First-principles data

formula  symmetry  functional  result
ReNi2  Immm  r²SCAN  formation energy 0.0 eV/atom
Li2ZrCl6  P42/mnm  HSE  theoretical smallest direct gap 4.33 eV